Q: What does MS-PBEl give for HfIr2In (I4/mmm)?
A: The calculated band gap E_g is 0.00 eV.

Q: What does DFT (r2SCAN) give for a neutral Ga-on-In antisite (site 2 of 3) in In3Ga2As4Sb (Cm) (30-atom cell)?
A: The calculated E_LUMO − E_HOMO is 0.130 eV.